Computed values

Crystal & Symmetry & System & Theory & Remark & Result \\
\hline
LuSF & R$\bar{3}$m & - & PBEsol & - & orientationally averaged effective hole mass (harmonic average) 0.499 m_0 \\
C$_{6}$H$_{21}$AlN$_{3}$P & Cc & - & rVV10 & doubtful & orientationally averaged effective hole mass (harmonic average) 5.405 m_0 \\
SnGeSe$_{2}$ & Pm & [010] axis strained uniaxially by -1.5% & r2SCAN+rVV10 & - & orientationally averaged effective hole mass (harmonic average) 0.348 m_0; E(ε) − E(0) 0.901 meV per atom; uniaxial normal stress (compression negative) -0.764 GPa \\
CsSnF$_{3}$ (cesium tin fluoride) & R3c & - & PBEsol & - & orientationally averaged effective hole mass (harmonic average) 1.126 m_0 \\